Simulation summary

At the harmonic transition-state theory on optB88-vdW//rev-vdW-DF2 level, SiI3CH3_ads → SiI2CH3_ads + I_ads on silicon-terminated Mo3Si(110) (remark: the same calculation in rev-vdW-DF2 missed its lab check on barriers) shows a log10 of the forward rate constant in s⁻¹ at 200 °C of 10.7, a log10 of the forward rate constant in s⁻¹ at 300 °C of 11.0, a log10 of the forward rate constant in s⁻¹ at 400 °C of 11.3, a log10 k_b (s⁻¹ per site, unit coverages) at 300 °C of 5.8 and a log10 of the reaction probability per gas-surface collision at 300 °C of 0.0.
According to harmonic transition-state theory on rev-vdW-DF2, Al(CH3)BrCl_ads → Al(CH3)Br_ads + Cl_ads on aluminum-terminated Al3Ti(110) (remark: this method missed its lab check on barriers) has a log10 of the forward rate constant in s⁻¹ at 200 °C of 10.5, a log10 of the forward rate constant in s⁻¹ at 300 °C of 10.9, a log10 of the forward rate constant in s⁻¹ at 400 °C of 11.2, a log10 k_b (s⁻¹ per site, unit coverages) at 300 °C of 12.3 and a log10 of the reaction probability per gas-surface collision at 300 °C of 0.0.